First-principles data

monoclinic ordered W0.5Mo0.5Al in Pm, #6
functional: r2SCAN
remark: doubtful
mean Fermi velocity ⟨vF⟩: 5.191 10⁵ m/s